reaction Mo(N(CH3)2)* + O* → Mo(CH3NCH2)* + OH* on Mo(111); harmonic transition-state theory on r²SCAN+rVV10//rev-vdW-DF2 (remark: the same calculation in rev-vdW-DF2 missed its lab check on barriers); lg(kf/s⁻¹) at 200 °C, site-normalised, unit coverages 2.2; lg(kf/s⁻¹) at 300 °C, site-normalised, unit coverages 4.1; lg(kf/s⁻¹) at 400 °C, site-normalised, unit coverages 5.3; log10 of the site-normalized backward rate constant in s⁻¹ at unit coverages, 300 °C 8.3
reaction Rh(MeCp)* + O* → Rh(cyclo[C(CH2)CHCHCHCH])* + OH* on Rh(211); harmonic transition-state theory on RPBE//rev-vdW-DF2; lg(kf/s⁻¹) at 200 °C, site-normalised, unit coverages -1.7; lg(kf/s⁻¹) at 300 °C, site-normalised, unit coverages 0.8; lg(kf/s⁻¹) at 400 °C, site-normalised, unit coverages 2.6; log10 of the site-normalized backward rate constant in s⁻¹ at unit coverages, 300 °C -1.0
CH3CH2C* → CH3CHC* + H* on Ru(10-15); harmonic transition-state theory on RPBE//rev-vdW-DF2; log10 of the rate constant of the forward reaction in s⁻¹ at 200 °C 10.3; log10 of the rate constant of the forward reaction in s⁻¹ at 300 °C 10.7; log10 of the rate constant of the forward reaction in s⁻¹ at 400 °C 11.0; log10 of the site-normalized backward rate constant in s⁻¹ at unit coverages, 300 °C 7.8
cleavage of CH3 from Si(CH3)3(OC(CH3)(CHC(CH3)(O))) to form Si(CH3)2(OC(CH3)(CHC(CH3)(O))) on Ir(111) (reactant and both products adsorbed); harmonic transition-state theory on r²SCAN+rVV10//rev-vdW-DF2 (remark: the same calculation in rev-vdW-DF2 missed its lab check on barriers); log10 of the rate constant of the forward reaction in s⁻¹ at 200 °C -0.1; log10 of the rate constant of the forward reaction in s⁻¹ at 300 °C 1.9; log10 of the rate constant of the forward reaction in s⁻¹ at 400 °C 3.3; log10 of the site-normalized backward rate constant in s⁻¹ at unit coverages, 300 °C -5.9; log10 of the reaction probability per gas-surface collision at 300 °C 0.0